First-principles data

Compound  Space group  Case  Method  Remark  Result
ZnInGaO4  R3m  P on Ga's site  r²SCAN with HSE06 band edges  a further charge may be stable  most positive thermodynamically stable charge state 2 e; lowest stable charge state 0.00 e
atomic F adsorbed on amorphous HfO2 with 6.7 F per nm²  -  coverage 0.84 per nm²  r²SCAN+rVV10  one small patch, and a learned potential made the glass; the surface is metastable, as it has a lower form  net atoms-in-molecules (Bader) charge on the adsorbate -0.73 e; vacuum-level change caused by the adsorbate 0.64 eV; absolute Hirshfeld spin moment of the adsorbate 0.00 μB
OH-terminated amorphous SiO2 (4.1 OH nm⁻²)  -  reaction O-[C3H9Si]* + Hf(MeCp)2Me(OMe) → O-Hf(MeCp)2(OMe)* + [C3H9Si]Me (Hf(MeCp)2Me(OMe) = methoxo(methyl)bis(methylcyclopentadienyl)hafnium) at a full inhibitor layer of (dimethylamino)trimethylsilane (bound by SiMe3(NMe2) + H* → SiC3H9* + C2H7N; 2.8 per nm²), less one molecule per cell,, 1.45 nm² cell  r²SCAN+rVV10  not checked against measurements; an unconfirmed saddle; one patch of a glass that a learned potential made; the slab has a lower form  ETS − E(separated reactants) 1.36 eV; activation barrier relative to the adsorbed state 2.35 eV
a-InGaZnO (In:Ga:Zn = 3:1:2)  -  Zn atom (bonded to 4 O; 3.94 Å from the defect) at interstitial H (charge -1; as a hydroxyl; nearest metals Ga at 2.3 Å, In at 2.7 Å, In at 2.7 Å, Zn at 3.1 Å and In at 3.2 Å)  HSE06 on r²SCAN geometries  such values missed their lab check; a learned potential made the glass; metals trap two of the electrons, and in HSE06 such forms are almost never as stable as charge +1; includes a lasting rearrangement of the glass; the sign means little, as η is near 1  ⁶⁷Zn quadrupole coupling constant (C_Q) 20.9 MHz
gas-phase reaction Mg(NiPr2)2 → MgH(NiPr2) + iPrN=CMe2  -  -  transition-state theory on ωB97M-V//PBE0-D3(BJ)  not checked against measurements; the saddle lies below the separated products  log10 k_uni (s⁻¹) in the high-pressure limit at 200 °C -0.4; log10 k_uni (s⁻¹) in the high-pressure limit at 300 °C 2.0; log10 k_uni (s⁻¹) in the high-pressure limit at 400 °C 3.7
amorphous Si3N4 with surface densities of 4.3 NH2 and 4.3 NH per nm²  -  tetrakis(tert-butoxo)hafnium adsorbed on a full inhibitor layer of acetic acid (bound by AcOH + NH2* → C2H3O2* + NH3; 4.3 per nm²), 1.16 nm² cell, gas at 10 Pa  transition-state theory on ωB97M-V//r²SCAN+rVV10  not checked against measurements; crowded by its periodic images; one patch of a glass that a learned potential made; the slab has a lower form; with estimated vibrations  log10(equilibrium coverage) of the molecularly adsorbed species at 250 °C, as a fraction of sites and with reactions neglected -7.0
45.0° [110] asymmetric tilt grain boundary (-2 2 7)/(-5 5 3) in fcc Cu  -  -  r2SCAN  not checked against measurements; a lower structure may exist; may depend on the cell's size  grain boundary energy 0.77 J/m^2
CH3C(CH)C(CH2)CH3/Ru(0001) adsorption system  -  -  RPBE//rev-vdW-DF2  the same calculation in rev-vdW-DF2 missed its lab check  formation energy referenced to gas-phase CH4 and H2 5.91 eV
silicon  -  interstitial nitrogen atom paired with an interstitial oxygen atom, in its lowest form at each charge  HSE06  -  min eig(Pij), elastic dipole tensor, q = +1, EF − E_VBM = 0 (positive for expansion) -3.9 eV; elastic dipole tensor, middle principal component, q = +1, EF at VBM, positive if the defect expands the lattice 7.4 eV; maximum eigenvalue of the elastic dipole tensor Pij for q = +1 and EF = E_VBM (positive = expansive) 20.9 eV
bare m-ZrO2(-111) surface  -  N atom (in C3H10NSi; bonded to H and Si, and to 2 Zr of the surface) of reacted SiMe3(NHSiMe3) (split into C3H9Si (on O) and C3H10NSi (on Zr)), coverage 0.75 per nm²  r²SCAN+rVV10  other products may be lower  internuclear distance of the nitrogen-hydrogen bond 1.02 Å; internuclear distance of the nitrogen-silicon bond 1.76 Å; minimum N–Zr bond distance to the substrate 2.33 Å; maximum bond length r_max(N–Zr_surf) 2.48 Å; vertical distance above the highest heavy atom of the adsorbate-free surface 0.6 Å
nickel monosilicide  Pnma, no. 62  gold on the silicon site, rich limits set by the pure elements or spontaneous vacancies, ignoring other compounds  RPBE on r²SCAN geometries  not checked against measurements  solution energy of Au under Ni-rich conditions, relative to bulk Au 0.50 eV; solution energy of Au under Si-rich conditions, relative to bulk Au 1.42 eV
pair of neutral Ge and Hf atoms in vacuum  -  lowest electronic state found, relative to the separate atoms  scalar-relativistic LDA  not checked against measurements; lacks spin-orbit coupling, which matters here  E_int at R = 1 Å 171.6 eV; E_int at R = 1.1 Å 107.9 eV; E_int at R = 1.2 Å 67.87 eV; E_int at R = 1.3 Å 42.60 eV; E_int at R = 1.4 Å 26.33 eV; E_int at R = 1.5 Å 15.78 eV
clean Co(0001)  -  reaction Hf(NMe2)4 → Hf(NMe2)3* + NMe2* (Hf(NMe2)4 = tetrakis(dimethylamido)hafnium) at a full inhibitor layer of (dimethylamino)trimethylsilane (bound by SiMe3(NMe2) → SiC5H14N* + ½ H2; 2.0 per nm²), less one molecule per cell,, 1.47 nm² cell  r²SCAN+rVV10  an unconfirmed saddle; the inhibitors move aside, over an unknown barrier  Hf–N distance between the reacting atoms in the transition state 3.46 Å; Hf–Co distance between the reacting atoms in the transition state 2.55 Å; N–Co distance between the reacting atoms in the transition state 1.87 Å
A15 Nb3Pt  Pm-3n  r2SCAN structure  PBEsol  the lattice has imaginary phonons at 295 K in one or more functionals  average carrier speed at the Fermi level 2.12 ×10⁵ m/s
elementary step c-(CH(O)CHCHCHCHCH)* → C6H6* + O* over Mo(111)  -  -  rev-vdW-DF2  not checked against measurements  reaction energy at infinite separation of the adsorbed species -1.16 eV
the gas-phase reaction PMe3 + H2O → PMe2(OH) + CH4  -  -  transition-state theory on r²SCAN-D4//PBE0-D3(BJ)  not checked against measurements; the barrier from the reactants' complex may be much higher  log10 of the effective first-order rate constant in s⁻¹ for 100 Pa of coreactant at 200 °C -27.5; log10 of the effective first-order rate constant in s⁻¹ for 100 Pa of coreactant at 300 °C -22.2; log10 of the effective first-order rate constant in s⁻¹ for 100 Pa of coreactant at 400 °C -18.4
sapphire (alumina)  -  carbon on the aluminum site, charge +3, spin 1, about C1 symmetry, nucleus: Al with 6 O at 1.83 to 1.99 Å, 1.88 Å from the atom with the most spin  r²SCAN on HSE06 geometries  the isotropic part lacks core polarization  ²⁷Al isotropic hyperfine coupling constant -11.5 MHz; ²⁷Al dipolar hyperfine coupling b (A∥ = a_iso + 2b) 0.48 MHz
gaseous NiO2⁺  -  doublet, cation of: nickel dioxide  ωB97X-D3(BJ)  -  net Hirshfeld charge on the Ni atom 0.71 e; min. signed Hirshfeld charge on one O atom 0.08 e; highest net charge on an individual oxygen atom from Hirshfeld population analysis 0.21 e; Hirshfeld spin on Ni 1.20; lowest Hirshfeld spin population (Nα − Nβ) on one O atom -1.7; highest Hirshfeld atomic spin density on any O atom 1.5
the reaction PFO* → PO* + F* on Ir(111)  -  -  harmonic transition-state theory on optB88-vdW//rev-vdW-DF2  the same calculation in rev-vdW-DF2 missed its lab check on barriers  log10 of the forward rate constant in s⁻¹ at 200 °C 3.5; log10 of the forward rate constant in s⁻¹ at 300 °C 5.2; log10 of the forward rate constant in s⁻¹ at 400 °C 6.5; log10 of the reverse rate coefficient in s⁻¹ per surface site at 300 °C, for unit coverages of the reacting species 9.5
indium arsenide  -  interstitial copper atom, charge +1, no free-carrier scattering, 1e20 defects/cm³, 300 K, relaxation-time approximation  PBEsol (partly with r²SCAN force constants) + T-matrix and Boltzmann transport  the same calculation in r2SCAN missed its lab check on dopants that give free carriers; the defect's scattering is probably a little low; the host's gap nearly or wholly closes in this functional  phonon frequency f_50 at 50% of the accumulated κph 0.84 THz; cutoff phonon mean free path for 50% accumulation of κ_lat 370 nm
HfSiO4  I41/amd  Si on Hf's site next to interstitial H, charge -1, C1 symmetry, local vibrational mode: the highest of 4, mainly a stretch of Si-H  RPBE at r²SCAN's lattice  -  harmonic wavenumber ν̃ 2666 cm^-1
one Ta atom on a free-standing 1H-WS2 sheet with an O impurity on one S site of the upper surface  -  where it lands from above  r²SCAN+rVV10  -  Bader partial charge of tantalum 1.36 e; Hirshfeld spin moment of Ta 0.74 μB; total spin moment of the cell 1 μB; minimum Ta–O distance 1.85 Å; minimum Ta–S distance 2.42 Å; minimum Ta–W distance 2.56 Å
gas-phase protolysis MoH2Cp2 + CH3OH → MoH(CH3O)Cp2 + H2  -  -  transition-state theory with Eckart tunneling on ωB97M-V//ωB97X-D3(BJ)  this method missed its lab check on rates  common logarithm of the high-pressure limiting rate coefficient in cm³ molecule⁻¹ s⁻¹ at 100 °C -45.1; common logarithm of the high-pressure limiting rate coefficient in cm³ molecule⁻¹ s⁻¹ at 200 °C -38.7; common logarithm of the high-pressure limiting rate coefficient in cm³ molecule⁻¹ s⁻¹ at 300 °C -34.4; common logarithm of the high-pressure limiting rate coefficient in cm³ molecule⁻¹ s⁻¹ at 400 °C -31.3
gas-phase dissociative ionization e⁻ + SiBr(NMe2) → Si(NMe2)⁺ + Br + 2 e⁻  -  -  ωB97M-V//ωB97X-D3(BJ)  not checked against measurements  thermochemical onset at 0 K 10.06 eV
the gas-phase dissociative electron attachment e⁻ + InMe2(OH) → InMe(OH)⁻ + CH3  -  -  CCSD(T)//ωB97X-D3(BJ)  not checked against measurements  thermochemical onset at 0 K 0.94 eV
wurtzite cadmium sulfide  -  interstitial magnesium atom, in the growth that favours it most, with chemical potentials relative to the elements of -1.83 eV for Mg  r²SCAN+rVV10 with HSE06 band edges  a lower state may be missing; not checked against measurements  ΔEf(q = +2) with the Fermi energy at the VBM -1.47 eV; formation energy with the Fermi level at midgap 0.76 eV
CH2CH(a) → CH2C(a) + H(a) on the Al-terminated (100) face of RuAl  -  -  harmonic transition-state theory on RPBE//rev-vdW-DF2  -  log10 of the forward rate constant in s⁻¹ at 200 °C -0.4; log10 of the forward rate constant in s⁻¹ at 300 °C 1.7; log10 of the forward rate constant in s⁻¹ at 400 °C 3.2; log10 of the reverse rate coefficient in s⁻¹ per surface site at 300 °C, for unit coverages of the reacting species 10.0
zinc blende Si0.5Ge0.5  -  boron on the germanium site paired with the silicon vacancy, an ordered alloy, charge 0, spin 1/2, about Cs symmetry, nucleus: Si with 4 Ge at 2.39 to 2.43 Å, 5.95 Å from the atom with the most spin, mean of 2 alike  HSE06  -  atomic spin population (Voronoi partitioning) 0.031 electrons; spin-up minus spin-down s occupation in the atom's PAW sphere 0.002 electrons; l = 1 component of the spin population in the atom's PAW sphere 0.012 electrons
4H-silicon carbide  P6_3mc, no. 186  boron on the carbon site paired with the carbon self-interstitial, 4H polytype, charge 0, spin 1/2, on the quasi-cubic site of C, about Cs symmetry, nucleus: Si with 3 C at 1.86 to 1.88 Å and 1 B at 1.90 Å, 2.56 Å from the atom with the most spin  r²SCAN on HSE06 geometries  this charge is never the stable one; the isotropic part lacks core polarization  Fermi-contact hyperfine coupling a for silicon-29 -147 MHz; silicon-29 dipolar hyperfine coupling constant (A∥ − A_iso)/2 -12.4 MHz
zinc-blende AlP  F-43m  Sn on P's site, charge -1, no free-carrier scattering  HSE06 (partly with r²SCAN force constants) + T-matrix and Boltzmann transport  the same calculation in r2SCAN missed its lab check on dopants that give free carriers; the defect's scattering is probably a little low  concentration of defects at which the phonon thermal conductivity at room temperature falls by 10% 2.3e+18 cm^-3; concentration of defects at which the phonon thermal conductivity at room temperature falls by 50% 5.6e+19 cm^-3
solid Zr(C14H25N2)2(NEt2)2 (C14H25N2 has SMILES CC(=NC1CCCCC1)[N-]C1CCCCC1)  -  molecular crystal, space group P21/c, 4 formula units per primitive cell  rev-vdW-DF2  -  mean Zr-N bond length 2.235 Å; nearest H–H distance between neighbouring molecules 2.04 Å; closest intermolecular C···H contact 2.73 Å; nearest C–C distance between neighbouring molecules 3.56 Å
reaction SiCl3CH3(a) → SiCl2CH3(a) + Cl(a) on δ-Ni2Si(100), Ni termination, b < a < c axis convention  -  -  rev-vdW-DF2  -  TS Si···Cl distance (bond cleavage) 2.18 Å; ν_imag of the transition state (magnitude, slab frozen) 78 cm^-1; q_Bader(ads) at the TS -0.17 e; zero-point energy correction to the forward activation energy -0.01 eV